Computed values

Within DFT (LDA), the (100) face of Mg-Rh-In compound Mg2Rh3In (space group Cmmm, No. 65) (11.0 Å film) is found to have a calculated band gap of 0.00 eV.
Within DFT-PBEsol, the (001) face of V-Pd compound VPd (space group P4/nmm, No. 129) (11.9 Å film) is found to have a calculated band gap of 0.00 eV.